First-principles data

Ba3Ca3InBi2 (P-62m) / GGA-PBE / ΔH_f -0.7 eV/atom
MnSiN2 (Pna21) / GGA-PBE / magnetization M 0.0 μB per atom